Zn2NiSr (R3m, no. 160) by r2SCAN -> formation energy -0.23 eV/atom
CdZn3S2Te2 (R3m) by vdW-DF-cx -> volume 24.9 Å³/atom
Pt2Te (P63/mmc, no. 194), under uniaxial strain of +4.5% in the [1-100] direction by PBEsol (remark: without LO-TO splitting) -> highest zone-center phonon frequency 166 cm-1
MgBePb2As4 (I-4) by r2SCAN -> elastic constant C44 36.03 GPa, Poisson's ratio (Hill average) 0.282, longitudinal speed of sound in a polycrystal 3.889 km/s, transverse speed of sound in a polycrystal 2.141 km/s, elastic Debye temperature 239.4 K
Pd2YAl (P4/mmm, no. 123) by PET-OMat-S (machine-learned potential) -> lowest optical phonon at the zone centre (negative if imaginary) 90.21 cm⁻¹
Al4BNSb4 (R3m, no. 160) by PET-OMat-S (machine-learned potential) (remark: without LO-TO splitting) -> highest zone-center phonon frequency 682 cm-1
PtCu (P4/mmm, no. 123) by r2SCAN-L -> density of states within about 0.2 eV of the Fermi level 1.006 states/eV per atom, mean Fermi velocity 3.718 10⁵ m/s
Ag5Ni (Cmmm, no. 65), -0.75% biaxial strain parallel to (001) by EAM (force field) -> energy relative to the unstrained cell 0.592 meV/atom, mean in-plane stress, positive in tension -0.784 GPa